Computed values

When the Cd_Ga–F_N complex in wurtzite GaN (P6₃mc) (charge 0, spin 1/2, about C1 symmetry, nucleus: N with 3 Ga at 1.89 to 1.91 Å and 1 Cd at 2.16 Å, 3.82 Å from the atom with the most spin) is calculated with HSE06 hybrid DFT (remark: this charge is never the stable one), the net p spin on the atom (in its PAW sphere) is 0.023 electrons. We ran r2SCAN ΔSCF on r2SCAN+rVV10 geometries on a C atom (in a molecule with no bond to the surface; bonded to 3 H and C; 2.2 Å above the adsorbate-free surface's top heavy atom) of intact adsorbed Hf(MeCp)2Me(OMe) on α-cristobalite SiO₂(101) slab terminated by 2.4 Me3SiO and 2.4 OH groups per nm² of surface (adsorbed at an areal density of 0.61/nm²) (remark: not checked against measurements; one of several forms of this termination) and found that its core-level C 1s binding-energy shift (relative to C bonded to 3 H and C in gaseous Hf(MeCp)2Me(OMe)) is -0.77 eV, its initial-state part of the C 1s shift (relative to C bonded to 3 H and C in gaseous Hf(MeCp)2Me(OMe)) is -0.11 eV and its final-state (screening) part of the C 1s shift (relative to C bonded to 3 H and C in gaseous Hf(MeCp)2Me(OMe)) is -0.66 eV. We ran r2SCAN with a full core hole on an O atom (neighbours In at 2.10 Å (which has 4 O), In at 2.17 Å (4 O), In at 2.18 Å (6 O), In at 2.25 Å (7 O); 2.7 Å from the defect) at an O vacancy (charge 0; the missing O was bonded to 4 In; nearest metals In at 1.7 Å, In at 2.2 Å, In at 2.4 Å, In at 2.8 Å and In at 3.3 Å) in non-crystalline In-Ga oxide of metal composition In:Ga = 3:1 (broadened by 1 eV, energy scale aligned to the experimental peak of ZnO) (remark: not checked against measurements; a learned potential made the glass; it may ionize in a larger cell) and found that its peak cross-section of the O K-edge absorption (1st of 3 peaks) is 1.02 Mb, its peak cross-section of the O K-edge absorption (2nd of 3 peaks) is 0.80 Mb and its peak cross-section of the O K-edge absorption (3rd of 3 peaks) is 0.63 Mb. We ran G0W0@ωB97X-D3(BJ)//ωB97X-D3(BJ) on gaseous Si(CH2SiMe3)(OMe)3 (name: trimethoxy(trimethylsilylmethyl)silane) and found that its binding energy of occupied level 7 (counted from the highest, with levels of like energy grouped) is 11.6 eV, its binding energy of occupied level 8 (counted from the highest, with levels of like energy grouped) is 12.2 eV, its binding energy of occupied level 9 (counted from the highest, with levels of like energy grouped) is 12.9 eV, its binding energy of occupied level 10 (counted from the highest, with levels of like energy grouped) is 13.4 eV, its binding energy of occupied level 11 (counted from the highest, with levels of like energy grouped) is 13.8 eV and its binding energy of occupied level 12 (counted from the highest, with levels of like energy grouped) is 14.2 eV. We ran DFT (PBEsol) on an α-In2Se3-type monolayer of Al2Se2Te (Se-Al-Se-Al-Te from the bottom) (the polar form is the one with its fourfold metal below, in a form that is polar, but stacked as AbBaC, on the polar form's lattice) (remark: not checked against measurements; the gap closes away from the polar form, so it's sensitive to the k-mesh) and found that its energy relative to the polar form is 10.23 meV per 5-atom cell. When the vapor-phase conversion of SiH₂I₂ and In(CH₃)₃ into SiHI₂CH₃ and InH(CH₃)₂ by exchange of ligands is calculated with ωB97M-V//ωB97X-D3(BJ), the Eckart tunneling factor at the highest transition state (100 °C) is 1, the Eckart tunneling factor at the highest transition state (200 °C) is 1, the Eckart tunneling factor at the highest transition state (300 °C) is 1 and the Eckart tunneling factor at the highest transition state (400 °C) is 1. When a C atom (bonded to 3 H and N; one of 8 alike) of intact adsorbed Ti(NMe2)4 on bare W(110) (coverage 0.88 per nm²) is calculated with r2SCAN on r2SCAN+rVV10 geometries (remark: at best metastable, as a reacted form is lower; the hole is probably overscreened in this small cell; a charge-transfer final state, so the main line may lie higher), the Bader charge of C (with the core hole, counting its charge) is -0.77 e and the adsorbate's gain of Bader electrons with the core hole (which overstates the charge transfer) is 0.74. When gaseous AsCl2(hmds) (name: (bis(trimethylsilyl)amino)dichloroarsine) is calculated with binary-encounter-Bethe (BEB) theory on Hartree-Fock orbitals with an ωB97M-V threshold (remark: not checked against measurements), the total electron-impact ionization cross section at 70 eV is 34.0 Å², the total electron-impact ionization cross section at 100 eV is 32.8 Å², the total electron-impact ionization cross section at 200 eV is 25.5 Å², the total electron-impact ionization cross section at 500 eV is 14.7 Å² and the total electron-impact ionization cross section at 1000 eV is 8.86 Å². We ran r2SCAN with semicore states on an O atom (bonded to 2 In and 1 Ga at 1.83 to 2.20 Å) in amorphous phase of In-Ga-Zn-O with 3:2:1 cation stoichiometry (defect-free, melt-quenched sample 8) (remark: such values missed their lab check; a learned potential made the glass) and found that its quadrupole coupling C_Q of ¹⁷O is 4.60 MHz. We ran HSE06 on r2SCAN geometries on an O atom (bonded to 3 In and 1 Zn; 3.50 Å from the defect) at an O vacancy with one H 2.4 Å away (charge -1; as H on metal; the missing O was bonded to 1 In and 3 Zn; the metals nearest to the vacant site are In at 1.7 Å, Zn at 1.8 Å, Zn at 2.0 Å, Zn at 2.3 Å and In at 3.3 Å) in non-crystalline In-Zn oxide of metal composition In:Zn = 1:3 (remark: such values missed their lab check; a learned potential made the glass; it may ionize in a larger cell; metals trap two of the electrons, and in HSE06 such forms are almost never as stable as charge +1) and found that its quadrupole coupling C_Q of ¹⁷O is 4.16 MHz. We ran r2SCAN+rVV10 on a free-standing (100) film of 6 cation layers cut from β (C2/m) Ga2O3 (indexed on a 12.2 × 3.0 × 5.8 Å cell, 2×1 cell, bare, doped with 1 In for Ga per 35 Å² cell, dopants in the outermost cation layer) (remark: not checked against measurements; the k-mesh can miss a band edge) and found that its ionisation energy (face near the dopants) is 6.91 eV, its ionisation energy (far face) is 7.18 eV, its electron affinity (face near the dopants) is 4.18 eV, its electron affinity (far face) is 4.45 eV and its calculated band gap (counting any surface states) is 2.73 eV. When N diffusing interstitially in Ti₅Si₃ (P6₃/mcm) (along the fastest direction [001], p(N₂) = 1 bar, assuming a dilute solution and no compound formation) is calculated with r2SCAN + harmonic transition-state theory (remark: not checked against measurements; beyond the dilute limit, so only a formal value), the log10 of the permeability in atoms/(m s) (100 °C) is 27.2, the log10 of the permeability in atoms/(m s) (400 °C) is 22.8 and the log10 of the permeability in atoms/(m s) (800 °C) is 20.8.